{"formula": "interstitial O near the a-Al2O3/a-In3GaZn2O8 interface", "case": "2.3 Å into amorphous Al2O3 from interface 1, bonded to 2 O at charge +2 and to 1 Al + 1 In + 1 Zn at charge -2", "xc": "r²SCAN", "remark": "one site in one model; one charge is only metastable; the glass itself may hold the carrier; the defect moves or rebonds away from this site; its depth differs with its charge; the same calculation in HSE06 missed its lab check", "+1/0 trap level above the valence band edge of amorphous In3GaZn2O8 [eV]": 0.15}
{"formula": "the gas-phase protolysis SiF(NH2)3 + NH3 → Si(NH2)4 + HF", "xc": "PW6B95-D3(BJ)//ωB97X-D3(BJ)", "remark": "the same calculation in ωB97M-V missed its lab check on activation energies; the saddle lies below the separated products; part of the path wasn't followed, so the barrier may be higher", "enthalpy barrier at 298 K with respect to the free reactants on the singlet potential energy surface [kJ mol⁻¹]": 94.0}
{"formula": "isolated Ti adatom at a close-packed step edge of Ni(100)", "xc": "transition-state theory on r2SCAN+rVV10 with RPBE's prefactor", "remark": "this method missed its lab check on barriers; the prefactor is assumed, and may be tenfold off", "exchange rate per path for step descent at 25 °C [s⁻¹]": 510, "exchange rate per path for step descent at 100 °C [s⁻¹]": 47000, "exchange rate per path for step descent at 250 °C [s⁻¹]": 8.1e+06, "exchange rate per path for step descent at 400 °C [s⁻¹]": 1.4e+08}
{"formula": "amorphous InGaZnO4 (cooled at 3 K/ps)", "case": "metal with the most spin at an O vacancy holding one H (charge 0; with one electron trapped on metals)", "xc": "LAK on r2SCAN geometries", "remark": "not checked against measurements; a learned potential made the glass; the isotropic part lacks core polarization; such forms are almost never the stable ones; most sites may ionize in a larger cell; some sites have a separate and much higher structure than the next lower charge's", "mean signed A_iso of ⁶⁹Ga over 7 sites where that is Ga [MHz]": 1959, "minimum ⁶⁹Ga A_iso over 7 sites where that is Ga [MHz]": 1267, "isotropic ⁶⁹Ga hyperfine coupling, highest of 7 sites where that is Ga [MHz]": 4175, "A_iso of ⁶⁹Ga, 1σ scatter over 7 sites where that is Ga [MHz]": 1022}
{"formula": "bare C54-TiSi2(001)", "case": "F atom (bonded to Ti; one of 2 alike) of intact adsorbed TiF4, coverage 0.64 per nm²", "xc": "r2SCAN+rVV10", "remark": "the thin slab distorts; the surface is metastable, as it has a lower form", "bond length d(F-Ti) [Å]": 1.80, "height above the topmost non-hydrogen atom of the adsorbate-free surface [Å]": 3.0}
{"formula": "surface reaction MoO2_ads → MoO_ads + O_ads on Mo(110) with 7.1 × 10¹⁴ cm⁻² of preadsorbed C", "case": "1.12 nm² surface supercell", "xc": "r2SCAN+rVV10//rev-vdW-DF2", "remark": "the same calculation in rev-vdW-DF2 missed its lab check on clean surfaces' barriers; the layer has a lower arrangement that the search missed; the surface itself rearranges; the search may have missed a lower arrangement of the layer; may include a further rebuilding of the surface; the clean surface's value is doubtful", "difference in gas-referenced transition-state energy between the covered and clean surfaces (covered − clean) [eV]": 0.16}
{"formula": "HfO2(-111) (monoclinic, hydroxylated, 2.3 terminal OH + 2.3 bridging OH + 2.3 H2O per nm²)", "case": "N atom (in C8H24N4Ta; bonded to 2 C and Ta; one of 3 alike) of the adsorbed product of the step O-H* + Ta(NMe2)5 → O-Ta(NMe2)4* + HNMe2, surface coverage 0.76 nm⁻²", "xc": "PBEsol ΔSCF on r2SCAN+rVV10 geometries", "remark": "not checked against measurements; the product may have lower forms", "shift of the N 1s binding energy relative to N bonded to 2 C and Ta in gaseous Ta(NMe2)5, mean over 5 alike atoms [eV]": -0.27}
{"formula": "Al3Sc", "sg": "Pm-3m", "case": "L12 structure, in shear on (001) along [100], other stresses relaxed", "xc": "RPBE", "shear force per unit deformed area at 1.4% shear strain [GPa]": 0.99, "shear force per unit deformed area at 3.5% shear strain [GPa]": 2.40, "shear force per unit deformed area at 7% shear strain [GPa]": 4.49, "shear force per unit deformed area at 10.5% shear strain [GPa]": 6.12, "shear force per unit deformed area at 14% shear strain [GPa]": 6.93, "shear force per unit deformed area at 17.5% shear strain [GPa]": 7.64}
{"formula": "adsorbed CH2C(O)CHCCH on Al/Ru-terminated RuAl(110)", "xc": "rev-vdW-DF2", "remark": "this method missed its lab check", "formation energy relative to CH4(g), H2O(g) and H2(g) [eV]": 4.78}
{"formula": "bare hexagonal La2O3(0001)", "case": "surface O atom (bonded to 3 La, and to C of the adsorbate; 0.4 Å above the adsorbate-free surface's top heavy atom) beside intact adsorbed hexafluoroacetylacetone (enol), coverage 0.83 per nm²", "xc": "r2SCAN on r2SCAN+rVV10 geometries", "remark": "a little less sure, as it converged slowly", "QTAIM charge of O in the presence of the core hole, including the hole's charge [e]": -0.76}
{"formula": "clean Co(0001)", "case": "C atom (bonded to 3 H and C; 3.4 Å above the adsorbate-free surface's top heavy atom) of intact adsorbed AlEt3, surface coverage 1.19 nm⁻²", "xc": "RPBE ΔSCF on r2SCAN+rVV10 geometries", "remark": "its lab check passed, but had no case like this; partly dissociated, with a bond stretched by over 18%; at best metastable, as a reacted form is lower", "BE(C 1s) relative to the Fermi edge with single-line experimental calibration [eV]": 284.52}
{"formula": "encounter complex of NiCl2 and SiF2 preceding the gas-phase insertion that yields Ni(SiClF2)Cl", "case": "multiplicity = 3", "xc": "ωB97M-V//ωB97X-D3(BJ)", "remark": "not checked against measurements", "enthalpy change from the free reactants at 298 K [kJ mol⁻¹]": -65.2}